GFN1-xTB (tight binding) predicts that AlGa7P8 (space group P-4m2) (+2.4% biaxial strain in the (001) plane) has an E(ε) − E(0) of 7.940 meV atom⁻¹ and an average in-plane normal stress (+ tensile, − compressive) of 2.317 GPa.

DFT-PBEsol predicts that GeSn2N4 (space group P21/m) (-1% uniaxial strain along [001]) has a volume of 15.1 Å^3/atom.

DFT-PBEsol gives InCuAg (space group P3m1) a D_calc of 9.310 g cm⁻³, an average nearest-neighbor distance of 2.688 Å, a unit-cell parameter a of 2.999 Å, a unit-cell edge length c of 6.555 Å and a mean In-site bond distance (CN = 12) of 2.926 Å.

vdW-DF-cx gives GeSnSSe (space group R3m) (at 2 GPa) a volume of 23.1 Å^3/atom.

DFT-r2SCAN predicts that PdSr2O3 (space group Immm) (+2% uniaxial strain along [001], other dimensions held) has an E(ε) − E(0) of 4.314 meV atom⁻¹ and a σ (uniaxial, tension positive) of 4.660 GPa.

MACE-MPA-0+D3(BJ) (machine-learned potential) predicts that MgCd2ZnTe4 (space group Cm) (+1.5% shear strain between [100] and [010]) has an E(ε) − E(0) of 0.191 meV atom⁻¹ and a shear stress τ of 0.125 GPa.

DFT-r2SCAN predicts that a free-standing 2D crystal of ReSSe has a density of states N(E) averaged over approximately EF ± 0.2 eV of 0.295 states/eV per atom.

PET-MAD-S 1.6 (machine-learned potential) predicts that Sn2Ta2S6TeSe (space group P3m1) (remark: doubtful: it includes the strain energy of another functional's geometry) has a formation energy from the elements of -0.70 eV per atom.

DFT-PBE predicts that TiInCN (space group P4/mmm) has a unit-cell parameter a of 3.162 Å, a unit-cell edge length c of 4.767 Å, a D_calc of 6.574 g cm⁻³ and an average nearest-neighbor distance of 2.236 Å.

DFT (LDA) gives GaNi2Ti2P (space group R3m) a formation energy from the elements of -0.80 eV per atom.

DFT-PBEsol gives Ni3Ir (space group Pmm2) (remark: without LO-TO splitting) an ω_max(Γ) of 275 cm⁻¹.

PBE+D3(BJ) gives AgGaSeTe (space group P3m1) (on the lattice of InGaSeTe) an average nearest-neighbor distance of 2.580 Å and a mean Ag-site bond distance (CN = 4) of 2.589 Å.

DFT-PBEsol gives In6GaSbAs6 (space group R3m) a volume of 28.3 Å^3/atom.

DFT-PBEsol gives InAlSb2 (space group Pmn21) (-0.75% biaxial strain in the (100) plane) a unit-cell parameter a of 4.499 Å, a length of lattice vector b of 7.674 Å, a unit-cell edge length c of 7.296 Å, a D_calc of 5.081 g cm⁻³, an average nearest-neighbor distance of 2.690 Å and a d_min(In–first shell) of 2.788 Å.

DFT-r2SCAN predicts that Mg2CdZn3O6 (space group Cm) (-2.25% uniaxial strain along [001], other dimensions held) has an E(ε) − E(0) of 3.640 meV atom⁻¹ and a σ (uniaxial, tension positive) of -4.173 GPa.

MACE-MPA-0 (machine-learned potential) predicts that AlIn2As3 (space group I-4m2) (remark: without LO-TO splitting) has an ω_max(Γ) of 319 cm⁻¹.